HSE predicts that CaLaAl₃O₇ (space group P2₁, no. 4) has a computed minimum direct band gap of 6.18 eV, a computed energy gap including spin-orbit interaction of 6.01 eV, a calculated density of 3.93 g/cm3 and a ΔE vs. competing phases of -4 meV per atom.
r2SCANh predicts that Sc₃Al₅O₁₂ (space group Ia-3d, no. 230) has a computed minimum direct band gap of 5.53 eV, a calculated density of 3.89 g/cm3 and a ΔE vs. competing phases of 28 meV per atom.
HSE gives Bi2O2(SO3) (space group Pc) a computed minimum direct band gap of 4.10 eV.
r2SCANh gives RbAg₂AsS₄ (space group I222, no. 23) a computed minimum direct band gap of 1.80 eV, a calculated density of 4.15 g/cm3 and a ΔE vs. competing phases of -12 meV per atom.
r2SCANh gives Pb2TmSbO6 (space group C2/c) (remark: 4f levels left out) a computed minimum direct band gap of 3.98 eV and a computed energy gap including spin-orbit interaction of 3.75 eV.
HSEsol predicts that Ge₄Te₃Se (space group R3m, no. 160) has a computed minimum direct band gap of 0.35 eV, a computed energy gap including spin-orbit interaction of 0.30 eV, a calculated density of 6.10 g/cm3 and a ΔE vs. competing phases of 36 meV per atom.
HSE predicts that CdSiN₂ (space group Pna2₁, no. 33) has a computed minimum direct band gap of 3.35 eV.
HSE predicts that LiNO3 (space group R-3c) has a computed minimum direct band gap of 5.48 eV.
HSE predicts that tetragonal CaTiO3 (space group I4/mcm) has a computed minimum direct band gap of 3.86 eV. Measurements on CaTiO3 (orthorhombic perovskite, Pnma) find a smallest direct gap of 3.5 eV (Gamma-Gamma, approximate).
HSE predicts that K₃AlO₃ (space group C2/m, no. 12) has a computed minimum direct band gap of 4.54 eV, a calculated density of 2.62 g/cm3 and a ΔE vs. competing phases of -22 meV per atom.
HSE gives InGeSe₃ (space group P-31m, no. 162) a computed minimum direct band gap of 1.84 eV and a computed energy gap including spin-orbit interaction of 1.38 eV.
HSE gives CdGa₄As₄S (space group R3m, no. 160) a computed minimum direct band gap of 1.18 eV, a computed energy gap including spin-orbit interaction of 1.07 eV, a calculated density of 5.13 g/cm3 and a ΔE vs. competing phases of 9 meV per atom.
r2SCANh gives SbB₃O₆ (space group C2, no. 5) a computed minimum direct band gap of 5.78 eV, a computed energy gap including spin-orbit interaction of 5.23 eV, a calculated density of 3.78 g/cm3 and a ΔE vs. competing phases of -26 meV per atom.
HSE predicts that CuGa₂AsTe₂ (space group I-4m2, no. 119) has a computed minimum direct band gap of 0.86 eV, a computed energy gap including spin-orbit interaction of 0.67 eV, a calculated density of 5.68 g/cm3 and a ΔE vs. competing phases of 18 meV per atom.
r2SCAN+U predicts that SrCu3Ge4O12 (space group Im-3) has a computed minimum direct band gap of 2.76 eV.
HSE gives SiNCl (space group Pca21) a computed minimum direct band gap of 6.88 eV.